Task: estimate the PBE0-D3(BJ) result for the gas-phase reaction CuCl(PH3) → CuCl + PH3.
Answer: Cu-P distance to the leaving ligand in the reactant 2.129 Å, total Wiberg-Mayer bond order to the leaving ligand 0.51, relaxed force constant of the bond that breaks 164 N/m, Bader charge on the leaving ligand in the reactant 0.21 e and electronic dissociation energy to unrelaxed fragments 183 kJ/mol